rev-vdW-DF2 gives the reaction chd* → cyclo[CH2CHCHCHCHCH]* + H* on Ru(0001) precovered with 1.3 PhEt per nm² (1.59 nm² cell, PhEt: ethylbenzene, chd: 1,3-cyclohexadiene) a stretched C-H bond length in the TS geometry (bond breaking) of 1.36 Å, an absolute value of the transition-state imaginary frequency, frozen slab of 418 cm-1, a q_Bader(ads) at the TS of -0.47 e and a zero-point energy contribution to the forward activation barrier of -0.12 eV. rev-vdW-DF2 predicts that the reaction Ir(hfac)(CO)2* + O* → Ir(CF3C(O)CC(CF3)O)(CO)2* + OH* on Ir(211) precovered with 5.5 O per nm² (1.82 nm² cell, hfac: hexafluoroacetylacetonate) (remark: the layer rearranges into a higher form than its reference, and a lower one may exist; the search may have missed a lower arrangement of the layer) has a stretched C-H bond length in the TS geometry (bond breaking) of 1.33 Å, a H–O distance in the transition state, forming bond of 1.30 Å, an absolute value of the transition-state imaginary frequency, frozen slab of 1243 cm-1, a q_Bader(ads) at the TS of -0.76 e and a zero-point energy contribution to the forward activation barrier of -0.16 eV. rev-vdW-DF2 gives the reaction CH2CH* → C2H2* + H* on Al/Rh-terminated RhAl(110) precovered with 15.8 Al per nm² (1.01 nm² cell) a stretched C-H bond length in the TS geometry (bond breaking) of 1.69 Å, an absolute value of the transition-state imaginary frequency, frozen slab of 571 cm-1 and a zero-point energy contribution to the forward activation barrier of -0.16 eV. rev-vdW-DF2 predicts that Pt(111): cyclo[CH2CH2CH2CH2CH2]* → cyclo[CH2CH2CH2CH2CH]* + H* has a stretched C-H bond length in the TS geometry (bond breaking) of 1.56 Å, an absolute value of the transition-state imaginary frequency, frozen slab of 886 cm-1, a q_Bader(ads) at the TS of 0.21 e and a zero-point energy contribution to the forward activation barrier of -0.09 eV. rev-vdW-DF2 gives the reaction Co(tmeda)Cl2* → Co(CH3N(CH2)CH2CH2N(CH3)CH3)Cl2* + H* on Co/Si-terminated CoSi(100) precovered with 10.2 H per nm² (1.56 nm² cell, tmeda: tetramethylethylenediamine) a stretched C-H bond length in the TS geometry (bond breaking) of 1.59 Å, an absolute value of the transition-state imaginary frequency, frozen slab of 757 cm-1, a q_Bader(ads) at the TS of -0.39 e and a zero-point energy contribution to the forward activation barrier of -0.16 eV. rev-vdW-DF2 predicts that H transfer to the surface (CH3C(CH3)CH3* → CH3C(CH2)CH3* + H*) on the Si-terminated (112) slab of tetragonal WSi2 with a preadsorbed N layer of 7.2 atoms nm⁻² (in-plane cell area 1.24 nm²) (remark: the surface itself rearranges) has a stretched C-H bond length in the TS geometry (bond breaking) of 1.88 Å, an absolute value of the transition-state imaginary frequency, frozen slab of 230 cm-1, a q_Bader(ads) at the TS of -0.49 e and a zero-point energy contribution to the forward activation barrier of -0.13 eV. rev-vdW-DF2 gives the reaction CH3C* → CH2C* + H* on Hf/N-terminated HfN(100) a stretched C-H bond length in the TS geometry (bond breaking) of 1.67 Å, an absolute value of the transition-state imaginary frequency, frozen slab of 707 cm-1, a q_Bader(ads) at the TS of -0.74 e and a zero-point energy contribution to the forward activation barrier of -0.11 eV. rev-vdW-DF2 gives the reaction Mo(Cp)* → Mo(cyclo[CCHCHCHCH])* + H* on Mo/Si-terminated tetragonal MoSi2(110) a stretched C-H bond length in the TS geometry (bond breaking) of 1.69 Å, an absolute value of the transition-state imaginary frequency, frozen slab of 853 cm-1, a q_Bader(ads) at the TS of -0.34 e and a zero-point energy contribution to the forward activation barrier of -0.16 eV. rev-vdW-DF2 gives the decomposition of adsorbed C2H6 to adsorbed C2H5 and adsorbed H on silicon-terminated HfSi(210) (indexed with b < c < a) a stretched C-H bond length in the TS geometry (bond breaking) of 1.71 Å, an absolute value of the transition-state imaginary frequency, frozen slab of 966 cm-1, a q_Bader(ads) at the TS of -0.59 e and a zero-point energy contribution to the forward activation barrier of -0.19 eV. rev-vdW-DF2 gives CH3CH(CH2)CH3(a) → CH3C(CH2)CH3(a) + H(a) on the Al-terminated (100) face of NiAl (remark: the barrier may be too low, as DFT didn't follow the whole path) a stretched C-H bond length in the TS geometry (bond breaking) of 2.00 Å, an absolute value of the transition-state imaginary frequency, frozen slab of 253 cm-1, a q_Bader(ads) at the TS of -0.90 e and a zero-point energy contribution to the forward activation barrier of -0.14 eV. rev-vdW-DF2 gives the reaction Ti(CH3)2Cp2* → Ti(cyclo[CCHCHCHCH])(CH3)2(Cp)* + H* on Si-terminated C54-TiSi2(111) precovered with 5.5 I per nm² (in-plane cell area 1.82 nm²) (remark: the surface itself rearranges; the layer rearranges into a higher form than its reference, and a lower one may exist) a stretched C-H bond length in the TS geometry (bond breaking) of 1.62 Å, an absolute value of the transition-state imaginary frequency, frozen slab of 971 cm-1, a q_Bader(ads) at the TS of -0.66 e and a zero-point energy contribution to the forward activation barrier of -0.20 eV. rev-vdW-DF2 gives the reaction Pt(CH3)3(Cp)* → Pt(CH2)(CH3)2(Cp)* + H* on Si-terminated PtSi(011) (axes b < a < c) precovered with 5.7 Cl per nm² (in-plane cell area 1.58 nm²) (remark: the surface itself rearranges; the layer rearranges into a higher form than its reference, and a lower one may exist) a stretched C-H bond length in the TS geometry (bond breaking) of 2.24 Å, an absolute value of the transition-state imaginary frequency, frozen slab of 31 cm-1, a q_Bader(ads) at the TS of -0.34 e and a zero-point energy contribution to the forward activation barrier of -0.14 eV. rev-vdW-DF2 gives the reaction Rh(CH2CHCH2)* + O* → Rh(CH2CHCH)* + OH* on Rh(100) a stretched C-H bond length in the TS geometry (bond breaking) of 1.40 Å, a H–O distance in the transition state, forming bond of 1.20 Å, an absolute value of the transition-state imaginary frequency, frozen slab of 1350 cm-1, a q_Bader(ads) at the TS of -0.66 e and a zero-point energy contribution to the forward activation barrier of -0.14 eV. rev-vdW-DF2 predicts that the reaction Ni(tmeda)Cl2* → Ni(CH3N(CH2)CH2CH2N(CH3)CH3)Cl2* + H* on Ni/Si-terminated NiSi(111) precovered with 7.8 Ni per nm² (1.54 nm² cell, tmeda: tetramethylethylenediamine) has a stretched C-H bond length in the TS geometry (bond breaking) of 1.65 Å, an absolute value of the transition-state imaginary frequency, frozen slab of 510 cm-1, a q_Bader(ads) at the TS of -0.49 e and a zero-point energy contribution to the forward activation barrier of -0.18 eV. rev-vdW-DF2 predicts that cyclo[CH(CH3)CH2CH2CH2CH2]* dissociation to cyclo[C(CH3)CH2CH2CH2CH2]* + H* over the Sc/Si-terminated (010) surface of ScSi (indexed with c < a < b) has a stretched C-H bond length in the TS geometry (bond breaking) of 1.73 Å, an absolute value of the transition-state imaginary frequency, frozen slab of 837 cm-1, a q_Bader(ads) at the TS of -0.83 e and a zero-point energy contribution to the forward activation barrier of -0.24 eV. rev-vdW-DF2 gives the reaction Ru(EtCp)2* → Ru(cyclo[C(CHCH3)CHCHCHCH])(EtCp)* + H* on Al-terminated RuAl(100) precovered with 2.5 CH3 per nm² (in-plane cell area 1.61 nm²) a stretched C-H bond length in the TS geometry (bond breaking) of 1.58 Å, an absolute value of the transition-state imaginary frequency, frozen slab of 1276 cm-1, a q_Bader(ads) at the TS of -0.63 e and a zero-point energy contribution to the forward activation barrier of -0.18 eV. rev-vdW-DF2 gives the reaction CH2NH* → CHNH* + H* on Al-terminated D023-ZrAl3(110) a stretched C-H bond length in the TS geometry (bond breaking) of 1.60 Å, an absolute value of the transition-state imaginary frequency, frozen slab of 787 cm-1, a q_Bader(ads) at the TS of -1.91 e and a zero-point energy contribution to the forward activation barrier of -0.16 eV. rev-vdW-DF2 predicts that *CH3CH(CH3)O → *CH3CH(CH2)O + *H on the Si/Ti-terminated Ti5Si3(0001) facet (remark: the program warned about an electronic state; further bonds break past the saddle) has a stretched C-H bond length in the TS geometry (bond breaking) of 1.68 Å, an absolute value of the transition-state imaginary frequency, frozen slab of 666 cm-1, a q_Bader(ads) at the TS of -1.30 e and a zero-point energy contribution to the forward activation barrier of -0.17 eV.